At the r²SCAN level, a free-standing 4.04 nm thick (110) film of W [Im-3m] (18 atomic layers, 300 K, current along [1-1-1], by projection on atomic spheres) shows a relative contribution of atomic layer 1 from the top to the ballistic conductance of 10.4 %, a relative contribution of atomic layer 2 from the top to the ballistic conductance of 5.0 %, a relative contribution of atomic layer 3 from the top to the ballistic conductance of 5.2 %, a relative contribution of atomic layer 4 from the top to the ballistic conductance of 4.9 %, a relative contribution of atomic layer 5 from the top to the ballistic conductance of 4.8 % and a relative contribution of atomic layer 6 from the top to the ballistic conductance of 4.8 %.
At the r²SCAN level, a free-standing 4.04 nm thick (100) film of Ir [Fm3̄m] (decomposed using atomic-sphere projections, conduction along [011] at 300 K, film of 21 atomic planes) (remark: a lower magnetic state may have been missed) shows a relative contribution of atomic layer 7 from the top to the ballistic conductance of 4.9 %, a relative contribution of atomic layer 8 from the top to the ballistic conductance of 4.8 %, a relative contribution of atomic layer 9 from the top to the ballistic conductance of 4.7 %, a relative contribution of atomic layer 10 from the top to the ballistic conductance of 4.7 % and a relative contribution of atomic layer 11 from the top to the ballistic conductance of 4.9 %.
At the r²SCAN level, a free-standing 2.28 nm thick (111) film of Mo [Im3̄m] (decomposed using atomic-sphere projections, conduction along [101̄] at 300 K, film of 25 atomic planes) shows a relative contribution of atomic layer 1 from the top to the ballistic conductance of 5.2 %, a relative contribution of atomic layer 2 from the top to the ballistic conductance of 3.5 %, a relative contribution of atomic layer 3 from the top to the ballistic conductance of 5.1 %, a relative contribution of atomic layer 4 from the top to the ballistic conductance of 3.4 %, a relative contribution of atomic layer 5 from the top to the ballistic conductance of 3.3 % and a relative contribution of atomic layer 6 from the top to the ballistic conductance of 4.1 %.
According to r²SCAN, a free-standing 4.97 nm thick (111) film of Ni1 Si2 [Fm3̄m] (conduction along [101̄] at 300 K, partitioned by atomic-sphere projection weights, slab of 48 atomic layers cleaved to leave Si 0.78 Å above the underlying Ni plane on each face) has a relative contribution of atomic layer 13 from the top (silicon) to the ballistic conductance of 1.1 %, a relative contribution of atomic layer 14 from the top (nickel) to the ballistic conductance of 3.9 %, a relative contribution of atomic layer 15 from the top (silicon) to the ballistic conductance of 1.1 %, a relative contribution of atomic layer 16 from the top (silicon) to the ballistic conductance of 1.1 %, a relative contribution of atomic layer 17 from the top (nickel) to the ballistic conductance of 4.0 % and a relative contribution of atomic layer 18 from the top (silicon) to the ballistic conductance of 1.1 %.
According to r²SCAN, a free-standing 0.7 nm thick (10-10) film of Ru [P63/mmc] (6 atomic layers, both faces Ru-terminated and cut 0.78 Å above the next layer, with 8.7 H atoms/nm² adsorbed in an ordered layer on the top face, 300 K, current along [1-210], by projection on atomic spheres) (remark: magnetic here, unlike the bulk, perhaps spuriously; functionals differ widely on its moments) has a proportion of the total ballistic conductance G_bal in the hydrogen adlayer of 0.3 %, a relative contribution of atomic layer 1 from the top to the ballistic conductance of 20.8 %, a relative contribution of atomic layer 2 from the top to the ballistic conductance of 17.1 %, a relative contribution of atomic layer 3 from the top to the ballistic conductance of 13.7 %, a relative contribution of atomic layer 4 from the top to the ballistic conductance of 13.1 % and a relative contribution of atomic layer 5 from the top to the ballistic conductance of 15.9 %.
At the r²SCAN level, a free-standing 3.04 nm thick (100) film of Rh [Fm3̄m] (decomposed using atomic-sphere projections, conduction along [011] at 300 K, film of 16 atomic planes) shows a relative contribution of atomic layer 7 from the top to the ballistic conductance of 6.2 % and a relative contribution of atomic layer 8 from the top to the ballistic conductance of 6.2 %.
At the r²SCAN level, a free-standing 1.18 nm thick (001) film of As1 Nb1 [I4₁md] (8-atomic-layer film with inequivalent surfaces, ordered Cl overlayer (8.3 atoms nm⁻²) on the Nb-terminated top side, at 300 K, current parallel to the less conductive in-plane <100> axis, atomic-sphere projection) shows a proportion of the total ballistic conductance G_bal in the chlorine adlayer of 1.3 %, a relative contribution of atomic layer 1 from the top (niobium) to the ballistic conductance of 22.9 %, a relative contribution of atomic layer 2 from the top (arsenic) to the ballistic conductance of 2.0 %, a relative contribution of atomic layer 3 from the top (niobium) to the ballistic conductance of 18.9 %, a relative contribution of atomic layer 4 from the top (arsenic) to the ballistic conductance of 2.4 % and a relative contribution of atomic layer 5 from the top (niobium) to the ballistic conductance of 14.8 %.
At the r²SCAN level, a free-standing 1.84 nm thick (110) film of CuAl2 [I4/mcm] (17 atomic layers, both faces Al-terminated and cut 1.35 Å above the next Al layer, with 4.9 F atoms/nm² adsorbed in an ordered layer on the top face, 300 K, current along [001], by projection on atomic spheres) shows a relative contribution of atomic layer 6 from the top (aluminum) to the ballistic conductance of 2.6 %, a relative contribution of atomic layer 7 from the top (copper) to the ballistic conductance of 13.6 %, a relative contribution of atomic layer 8 from the top (aluminum) to the ballistic conductance of 2.5 %, a relative contribution of atomic layer 9 from the top (aluminum) to the ballistic conductance of 5.4 %, a relative contribution of atomic layer 10 from the top (aluminum) to the ballistic conductance of 2.7 % and a relative contribution of atomic layer 11 from the top (copper) to the ballistic conductance of 14.0 %.
At the r²SCAN level, a free-standing 1.65 nm diameter [010] nanowire of NiSi [Pnma] (60 atoms per repeat, as Ni30Si30, 300 K, current along the wire, by projection on atomic spheres) (remark: partly reconstructed from the ideal cut) shows a fraction of the ballistic conductance carried by undercoordinated atoms of 57.0 %.
According to r²SCAN, a free-standing 3.06 nm thick (111) film of NiAl [Pm-3m] (37 atomic layers, both faces Al-terminated, 300 K, current along [10-1], by projection on atomic spheres) has a relative contribution of atomic layer 13 from the top (aluminum) to the ballistic conductance of 0.5 %, a relative contribution of atomic layer 14 from the top (nickel) to the ballistic conductance of 5.1 %, a relative contribution of atomic layer 15 from the top (aluminum) to the ballistic conductance of 0.5 %, a relative contribution of atomic layer 16 from the top (nickel) to the ballistic conductance of 4.9 %, a relative contribution of atomic layer 17 from the top (aluminum) to the ballistic conductance of 0.5 % and a relative contribution of atomic layer 18 from the top (nickel) to the ballistic conductance of 5.4 %.
According to r²SCAN, a free-standing 3.13 nm thick (100) film of Al1 Ru1 [Pm3̄m] (21 atomic layers, Al-terminated on both sides, T = 300 K, transport along [010], projected onto atomic spheres) has a relative contribution of atomic layer 1 from the top (aluminum) to the ballistic conductance of 0.3 %, a relative contribution of atomic layer 2 from the top (ruthenium) to the ballistic conductance of 4.9 %, a relative contribution of atomic layer 3 from the top (aluminum) to the ballistic conductance of 0.3 %, a relative contribution of atomic layer 4 from the top (ruthenium) to the ballistic conductance of 10.1 %, a relative contribution of atomic layer 5 from the top (aluminum) to the ballistic conductance of 0.4 % and a relative contribution of atomic layer 6 from the top (ruthenium) to the ballistic conductance of 11.3 %.
At the r²SCAN level, a free-standing 1.13 nm thick (110) film of Co1 Si2 [Fm3̄m] (decomposed using atomic-sphere projections, conduction along [11̄0] at 300 K, film of 6 atomic planes) shows a G_layer/G_total (ballistic, layer 1 from the top, Co/Si) of 21.8 %, a G_layer/G_total (ballistic, layer 2 from the top, Co/Si) of 13.4 % and a G_layer/G_total (ballistic, layer 3 from the top, Co/Si) of 14.8 %.